First-principles data

Task: estimate the r²SCAN result for V2Zn (No. 11).
Answer: resistivity times mean free path along worst axis 25.2 ×10⁻¹⁶ Ω m² and spin polarisation of current 8 %

Task: estimate the r²SCAN result for La3Ni4Zn4 (No. 71).
Answer: resistivity times mean free path along worst axis 28.9 ×10⁻¹⁶ Ω m²

Task: estimate the r²SCAN result for MgRh6SiP3 (No. 187).
Answer: resistivity times mean free path along worst axis 23.0 ×10⁻¹⁶ Ω m²

Task: estimate the r²SCAN result for Rh6PtAl (No. 12).
Answer: resistivity times mean free path along worst axis 12.9 ×10⁻¹⁶ Ω m²

Task: estimate the r²SCAN result for ScCuZn3 (P21/m).
Answer: resistivity times mean free path along worst axis 23.5 ×10⁻¹⁶ Ω m²

Q: What does r²SCAN give for NbIr3Ga2 (No. 123)?
A: The resistivity times mean free path along worst axis is 14.4 ×10⁻¹⁶ Ω m².

Q: What does r²SCAN give for CuSn4 (No. 123)?
A: The resistivity times mean free path along worst axis is 8.60 ×10⁻¹⁶ Ω m².

Q: What does r²SCAN give for PtAu (No. 166)?
A: The resistivity times mean free path along worst axis is 12.1 ×10⁻¹⁶ Ω m².